Within a learned potential, which relaxed it where DFT didn't, Hf2LiO5Rb (#8) is found to have a relaxed volume (MLIP only) of 16.54 Å³ per atom, a formation energy E_f from a purely MLIP-based relaxation of -3.196 eV per atom and a distance to the convex hull for the structure optimised solely with a machine-learnt potential of 79 meV per atom. O5Y2Zr (#36) was studied in r2SCAN meta-GGA, where its E_form equals -3.80 eV per atom. NdNiGa2 (Cmmm) was studied in DFT (PBE), where its E_form equals -0.63 eV per atom. Within HSE06 hybrid DFT, Ag3Cl6Y (#148) is found to have a theoretical VBM–CBM gap of 4.46 eV.